{"formula": "Ti5O2", "sg": "C2/c", "case": "interstitial O", "xc": "r2SCAN meta-GGA", "binding energy for single-O insertion [eV]": 5.30, "change in cell volume induced by one extra oxygen atom [Å³]": 1.3, "Δμ_tot of the cell upon incorporation of a single O atom [μ_B]": 0.00}
{"formula": "RbVO3", "sg": "Pbcm", "xc": "r²SCAN+U", "magnetization M [μB per atom]": 0.00}